Calculated properties

m-hafnium(IV) oxide, aluminum substituting for hafnium neighboring tantalum substituting for hafnium, charge -1, spin 1/2, about C1 symmetry, nucleus: Hf with 7 O at 2.05 to 2.29 Å, 3.24 Å from the atom with the most spin | DD-PBE0 on HSE06 geometries (remark: hardly checked against measurements for such a metal; the isotropic part lacks core polarization) | A_iso(¹⁷⁷Hf) -8.69 MHz | axial part (A∥ − A_iso)/2 of the ¹⁷⁷Hf hyperfine tensor 0.97 MHz
HfZrO4 in Pc, Al on Hf's site next to Y on Zr's site, polar orthorhombic phase, Hf and Zr in alternate (001) planes, charge -1, spin 1/2, about C1 symmetry, nucleus: Hf with 7 O at 2.03 to 2.28 Å, 4.63 Å from the atom with the most spin | hybrid DFT (HSE06) (remark: this charge is never the stable one; the isotropic part lacks core polarization) | A_iso(¹⁷⁷Hf) 3.19 MHz | axial part (A∥ − A_iso)/2 of the ¹⁷⁷Hf hyperfine tensor 0.70 MHz